First-principles data

Q: What does PBEsol give for orthorhombic NbRu2CN2 in Amm2?
A: The density of states within about 0.2 eV of the Fermi level is 0.607 states/eV per atom, the Drude plasma energy (mean over directions) is 3.355 eV and the resistivity times mean free path, ρλ (mean over directions) is 12.30 10⁻¹⁶ Ω m².

Q: What does PBEsol give for triclinic In2GaAlSb3P in P1?
A: The formation energy is -0.14 eV/atom.

In experiments on AlP (zincblende, F-43m), the density is 2.38 g/cm³.
Q: What does HSE06 give for tetragonal AlP in P42/mnm?
A: The lattice constant a is 6.646 Å, the lattice constant c is 3.894 Å, the density is 2.238 g/cm³ and the mean distance to the nearest neighbour is 2.355 Å.

Q: What does HSE06 give for orthorhombic PbSi4C in Imm2 (uniaxially strained by -2.4% along [010])?
A: The computed band gap is 0.00 eV.